Task: estimate the r2SCAN+rVV10 with HSE06 band edges result for Ag on the Cd site in rubidium cadmium chloride (RbCdCl3) (space group Pnma).
Answer: (0/+) CTL above the VBM 0.84 eV, (0/+) CTL below the CBM 4.28 eV, (-/0) CTL above the VBM 2.13 eV and (-/0) CTL below the CBM 2.99 eV